Within r2SCAN, a pair made of a vacancy on the Se sublattice and substitutional In on the Zn site in ZnSe (charge +1, atom: Zn with 3 Se at 2.38 to 2.39 Å, 2.8 Å from the defect) is found to have a Bader charge of Zn (ground state) of 0.75 e and a change in the Bader charge of Zn (from the perfect crystal) of -0.05 e. Within r2SCAN, substitutional zinc on an ruthenium site in a-Ru80P20 (site average) (remark: a learned potential made the glass) is found to have a Bader charge of Zn of 0.38 e, a Bader volume of Zn of 11.0 Å³, a magnetic moment of Zn of 0 μB and a distance from Zn to its nearest atom of 2.50 Å.